We ran PBE on L10 PtZn and found that its ΔEf is -0.55 eV per atom.

We ran PBEsol on Ge (R-3m) (under +1.6% of biaxial strain in the (111) plane) and found that its theoretical HOMO-LUMO gap is 0.000 eV.

We ran PET-MAD-S 1.6 (machine-learned potential) on As on the P site (As_{P}) in In4 N1 P2 Sb1 (P4̄m2, No. 115) (1 in 8) and found that its ΔE_sub is 0.05 eV.

We ran r2SCAN on the (10-10) surface of TiPdGe (P-62m) (7.6 Å film) and found that its surface energy σ is 1.72 J/m².

When Ge1 In1 O7 Sc1 Si1 (P1, No. 1) is calculated with PBE, the one-third of the trace of the high-frequency dielectric tensor is 3.701 and the long-wavelength refractive index n∞ averaged over polarisation directions is 1.924.

When Zn on the Ga site (Zn_{Ga}) (6-fold site) in ordered In₀.₅Ga₀.₅Sb (Cm, No. 8) (1 in 8) is calculated with r2SCAN, the ΔE_sub is 0.08 eV.

We ran r2SCAN on the (100) surface of Na3BiO4 (I-42m) (7.9 Å film) and found that its average nearest-neighbour interatomic distance is 2.080 Å, its separation of the film's two opposite outermost atomic planes is 7.246 Å and its smallest interatomic separation is 1.979 Å.

When Ta2O5 (phase not stated) is measured, the formation enthalpy is -2091.6 kJ/mol (298 K). When tantalum pentoxide (Ta₂O₅) (Pmmn, No. 59) is calculated with LDA (remark: doubtful: it includes the strain energy of another functional's geometry), the ΔEf is -3.21 eV per atom.